C6H8CdClO3P in C2/c | r²SCAN+rVV10 | electron effective mass parallel to the layers 1.7 mₑ | density of states effective mass for electrons 2.9 mₑ | effective conduction band density of states (300 K) 1.2e+20 per cm³ | energy offset of the second conduction band from the first 0.00 eV | valence-band hole effective mass 9.2 mₑ | in-plane mh* 6.2 mₑ
Ba4AgIn in P4/mmm | r2SCAN meta-GGA | worst-axis ρ0λ 133 ×10⁻¹⁶ Ω m² | spin polarization of the current 9 %
KHCO2 in Cmcm | HSE06 hybrid DFT | calculated smallest direct gap 6.13 eV | calculated energy gap including spin-orbit interaction 6.13 eV
Na2HPO4·H2O in P-1 | r2SCAN meta-GGA | density of states effective mass for electrons 0.51 mₑ | effective conduction band density of states (300 K) 9e+18 per cm³ | energy offset of the second conduction band from the first 2.92 eV | valence-band hole effective mass 34 mₑ | density of states effective mass of holes 25 mₑ | hole effective density of states (Nv) at 300 K 3.2e+21 per cm³
Sc5Se7 in C2/m | r2SCAN meta-GGA | ε2 at 0.5 eV excluding the intraband (Drude) term 6.6 | ε2 at 0.75 eV excluding the intraband (Drude) term 6.0 | ε2 at 1 eV excluding the intraband (Drude) term 4.9 | ε2 at 1.25 eV excluding the intraband (Drude) term 2.6 | ε2 at 1.5 eV excluding the intraband (Drude) term 1.4 | ε2 at 2 eV excluding the intraband (Drude) term 0.92
Cu2GdKF8 in I422 | HSE06 hybrid DFT | calculated Eg 5.6 eV
K3U2VTe6 in C2/m | r²SCAN+rVV10 | opposite-spin valence band edge below the VBM 0.96 eV | onset of opposite-spin states above the bottom of the conduction band 0.86 eV
Fe3MnTa2 in R-3m | r2SCAN meta-GGA | principal EFG component Vzz at the Ta site -0.93 ×10²¹ V/m² | (Vxx − Vyy)/Vzz at the Ta site 0.00 | abs(CQ) for Ta 71.4 MHz | highest NQR transition frequency for Ta 15.3 MHz | principal EFG component Vzz at the Mn site -3.71 ×10²¹ V/m² | (Vxx − Vyy)/Vzz at the Mn site 0.00
V3SbO9 in Cc | r2SCAN meta-GGA | electron m* (∥ b) 1.5 mₑ | conduction-band effective mass along a 1.9 mₑ | conduction-band effective mass normal to the (001) plane 3.4 mₑ
Rb2PbNpBr8 in P2/m | r²SCAN+U | 4p-projected electron count per Rb site in the occupied bands 6.0 | DOS-weighted average of E − E_VBM over occupied Rb 4p states -9.64 eV | 6s-projected electron count per Pb site in the occupied bands 2.0 | DOS-weighted average of E − E_VBM over occupied Pb 6s states -6.57 eV | 6p-projected electron count per Pb site in the occupied bands 1.3 | 6d-projected electron count per Np site in the occupied bands 2.2
Fr2OHCl in P2_1/m | HSE06 hybrid DFT | calculated Eg 4.5 eV
Ga6Zr10N in P-31m | r2SCAN meta-GGA | volume per atom 19 A^3/atom